DFT results

1. ZnMn2TiO6 (space group R3): PBEsol elastic constant C44 46.70 GPa, largest spin moment on one atom 3.760 μB, Poisson's ratio (Hill average) 0.337, longitudinal speed of sound in a polycrystal 6.990 km/s, transverse speed of sound in a polycrystal 3.466 km/s, elastic Debye temperature 539.6 K
2. KAgGaBO4 (space group I-4): SevenNet-l3i5 (machine-learned potential) elastic constant C44 50.32 GPa, Poisson's ratio (Hill average) 0.366, longitudinal speed of sound in a polycrystal 5.665 km/s, transverse speed of sound in a polycrystal 2.603 km/s, elastic Debye temperature 377.6 K
3. Sn2Ge2Pb3 (space group R3m): PET-OMAD-S (machine-learned potential) elastic constant C44 12.06 GPa, Poisson's ratio (Hill average) 0.341, longitudinal speed of sound in a polycrystal 2.808 km/s, transverse speed of sound in a polycrystal 1.379 km/s, elastic Debye temperature 142.6 K
4. FeIr6Cu (space group P4/mmm): LDA (remark: doubtful) elastic constant C44 208.6 GPa, Poisson's ratio (Hill average) 0.282, longitudinal speed of sound in a polycrystal 5.492 km/s, transverse speed of sound in a polycrystal 3.026 km/s, elastic Debye temperature 425.9 K
5. Sc5Co4Pb (space group P4/mmm): PBEsol elastic constant C44 30.74 GPa, Poisson's ratio (Hill average) 0.312, longitudinal speed of sound in a polycrystal 4.712 km/s, transverse speed of sound in a polycrystal 2.462 km/s, elastic Debye temperature 322.4 K
6. La2Y3LuO9 (space group P3m1): SevenNet-0 (machine-learned potential) elastic constant C44 59.15 GPa, Poisson's ratio (Hill average) 0.405, longitudinal speed of sound in a polycrystal 5.006 km/s, transverse speed of sound in a polycrystal 2.000 km/s, elastic Debye temperature 276.1 K
7. Ag12NiIn3 (space group P4/mmm): SevenNet-l3i5 (machine-learned potential) elastic constant C44 12.90 GPa, Poisson's ratio (Hill average) 0.428, longitudinal speed of sound in a polycrystal 3.307 km/s, transverse speed of sound in a polycrystal 1.171 km/s, elastic Debye temperature 150.2 K
8. Ba2SrInO (space group P4/mmm): MACE-MPA-0 (machine-learned potential) elastic constant C44 29.79 GPa, Poisson's ratio (Hill average) 0.243, longitudinal speed of sound in a polycrystal 3.507 km/s, transverse speed of sound in a polycrystal 2.043 km/s, elastic Debye temperature 211.9 K
9. BaNbAs2 (space group P6_3/mmc): SevenNet-l3i5 (machine-learned potential) elastic constant C44 43.98 GPa, Poisson's ratio (Hill average) 0.327, longitudinal speed of sound in a polycrystal 3.944 km/s, transverse speed of sound in a polycrystal 1.998 km/s, elastic Debye temperature 226.0 K
10. Ta4Ni3 (space group P6/mmm): EAM (force field) elastic constant C44 15.22 GPa, Poisson's ratio (Hill average) 0.375, longitudinal speed of sound in a polycrystal 3.712 km/s, transverse speed of sound in a polycrystal 1.660 km/s, elastic Debye temperature 227.5 K
11. Fe6GaSi (space group P-6m2): SevenNet-l3i5 (machine-learned potential) elastic constant C44 45.51 GPa, Poisson's ratio (Hill average) 0.318, longitudinal speed of sound in a polycrystal 5.105 km/s, transverse speed of sound in a polycrystal 2.639 km/s, elastic Debye temperature 388.3 K
12. Sc5Ta4S (space group I4/mmm): PET-OMat-S (machine-learned potential) elastic constant C44 38.78 GPa, Poisson's ratio (Hill average) 0.265, longitudinal speed of sound in a polycrystal 4.217 km/s, transverse speed of sound in a polycrystal 2.384 km/s, elastic Debye temperature 285.6 K
13. Hf2Al (space group I4/mmm): PET-OMat-S (machine-learned potential) elastic constant C44 111.2 GPa, Poisson's ratio (Hill average) 0.325, longitudinal speed of sound in a polycrystal 3.972 km/s, transverse speed of sound in a polycrystal 2.024 km/s, elastic Debye temperature 247.4 K
14. Cs2Rb2KCuP2 (space group R-3m): MACE-MPA-0 (machine-learned potential) elastic constant C44 3.35 GPa, Poisson's ratio (Hill average) 0.355, longitudinal speed of sound in a polycrystal 2.416 km/s, transverse speed of sound in a polycrystal 1.145 km/s, elastic Debye temperature 117.4 K
15. magnesium polonide (space group F-43m): HSE06 elastic constant C44 15.64 GPa, Poisson's ratio (Hill average) 0.341, longitudinal speed of sound in a polycrystal 2.989 km/s, transverse speed of sound in a polycrystal 1.467 km/s, elastic Debye temperature 147.4 K
16. Zn2Cd3Se3Te2 (space group R3m): SevenNet-0 (machine-learned potential) elastic constant C44 11.16 GPa, Poisson's ratio (Hill average) 0.358, longitudinal speed of sound in a polycrystal 3.326 km/s, transverse speed of sound in a polycrystal 1.564 km/s, elastic Debye temperature 169.3 K
17. SrMgSb (space group I4/mmm): MACE-MPA-0 (machine-learned potential) elastic constant C44 19.03 GPa, Poisson's ratio (Hill average) 0.262, longitudinal speed of sound in a polycrystal 4.025 km/s, transverse speed of sound in a polycrystal 2.287 km/s, elastic Debye temperature 242.5 K
18. Co2NiAl4 (space group R-3m): MACE-MPA-0 (machine-learned potential) elastic constant C44 76.56 GPa, Poisson's ratio (Hill average) 0.267, longitudinal speed of sound in a polycrystal 7.100 km/s, transverse speed of sound in a polycrystal 4.001 km/s, elastic Debye temperature 564.9 K
19. Y3Pd2In7 (space group R-3m): MACE-MPA-0 (machine-learned potential) elastic constant C44 4.50 GPa, Poisson's ratio (Hill average) 0.416
20. Ba5TaSb3O15 (space group P3m1): MACE-MPA-0 (machine-learned potential) elastic constant C44 28.76 GPa, Poisson's ratio (Hill average) 0.368, longitudinal speed of sound in a polycrystal 4.672 km/s, transverse speed of sound in a polycrystal 2.132 km/s, elastic Debye temperature 289.7 K
21. GaB4P5 (space group R3m): PET-OMat-S (machine-learned potential) elastic constant C44 95.92 GPa, Poisson's ratio (Hill average) 0.179, Vickers hardness (empirical estimate) 15.56 GPa, longitudinal speed of sound in a polycrystal 8.869 km/s, transverse speed of sound in a polycrystal 5.543 km/s, elastic Debye temperature 768.1 K
22. TaPt2Al5 (space group I4/mmm): EAM (force field) (remark: doubtful: it relaxed to a cell whose proportions differ from the given one's by over 8%) elastic constant C44 40.52 GPa, Poisson's ratio (Hill average) 0.391, longitudinal speed of sound in a polycrystal 4.080 km/s, transverse speed of sound in a polycrystal 1.724 km/s, elastic Debye temperature 230.7 K
23. CaPtPdGe2 (space group I-4m2): PET-OMat-S (machine-learned potential) elastic constant C44 28.49 GPa, Poisson's ratio (Hill average) 0.404, longitudinal speed of sound in a polycrystal 3.666 km/s, transverse speed of sound in a polycrystal 1.474 km/s, elastic Debye temperature 185.1 K
24. RhGe2 (space group Fm-3m): PBEsol elastic constant C44 21.66 GPa, Poisson's ratio (Hill average) 0.434, longitudinal speed of sound in a polycrystal 4.536 km/s, transverse speed of sound in a polycrystal 1.549 km/s, elastic Debye temperature 204.8 K